DFT results

crystal  case  theory  remark  reaction energy (each species adsorbed separately) [eV]
surface dissociation step O2(ad) → 2 O(ad) on ruthenium(0001) with a pre-existing oxygen coverage of 11.8 atoms per nm²  simulation cell of 1.02 nm² in the surface plane  optB88-vdW//rev-vdW-DF2  not checked against measurements  -2.62
Ir(211): cyclo[C(CH)CHCHCHCH]* → cyclo[C(C)CHCHCHCH]* + H*  -  r2SCAN+rVV10//rev-vdW-DF2  not checked against measurements  -0.62